{"compound": "SrI2", "space_group": "Pbca, No. 61", "system": "(010)-oriented surface, 22.7 Å thin film", "method": "DFT (PBEsol)", "ionization potential (IP) [eV]": 6.5}
{"compound": "Ga6PAs5", "space_group": "Cm, No. 8", "system": "(010)-oriented surface, 11.9 Å thin film", "method": "HSE06@PBE", "ionization potential (IP) [eV]": 5.3}
{"compound": "LiAlP2S6", "space_group": "C2/c, No. 15", "system": "two-dimensional crystal, thickness of 2 layers", "method": "rev-vdW-DF2", "ionization potential (IP) [eV]": 6.6}
{"compound": "SrTlO2Br", "space_group": "P2_1/m, No. 11", "system": "(010)-oriented surface, 8.7 Å thin film", "method": "DFT (PBEsol)", "ionization potential (IP) [eV]": 5.5}
{"compound": "Li2PtH6", "space_group": "Fm-3m", "system": "(111) surface, 15.3 Å film", "method": "r2SCAN meta-GGA", "ionization potential (IP) [eV]": 6.5}
{"compound": "Cu2SnS2Se", "space_group": "Cmc2_1, No. 36", "system": "(110)-oriented surface, 17.3 Å thin film", "method": "DFT (PBEsol)", "ionization potential (IP) [eV]": 4.9}
{"compound": "Li2O", "space_group": "Fm-3m, No. 225", "system": "(311)-oriented surface, 13.8 Å thin film", "method": "r2SCAN meta-GGA", "ionization potential (IP) [eV]": 4.3}
{"compound": "ZrW2O8", "space_group": "P-3m1, No. 164", "system": "two-dimensional crystal, thickness of 2 layers", "method": "mBEEF", "ionization potential (IP) [eV]": 9.5}
{"compound": "Y2Se3", "space_group": "R-3c, No. 167", "system": "(10-11)-oriented surface, 11.7 Å thin film", "method": "r2SCAN meta-GGA", "ionization potential (IP) [eV]": 5.7}
{"compound": "NaGeP", "space_group": "P6_3mc, No. 186", "system": "(11-20)-oriented surface, 7.2 Å thin film", "method": "HSE06 hybrid DFT", "ionization potential (IP) [eV]": 4.0}
{"compound": "Cr2Ag2SbS6", "space_group": "C2/m, No. 12", "system": "(010)-oriented surface, 16.1 Å thin film", "method": "DFT (PBEsol)", "ionization potential (IP) [eV]": 5.1}
{"compound": "ordered Rb0.2K0.8F", "system": "slab model of the (110) surface, ~11 Å slab cut parallel to the {321} planes of the cubic parent structure", "method": "HSE06 hybrid DFT", "ionization potential (IP) [eV]": 6.7}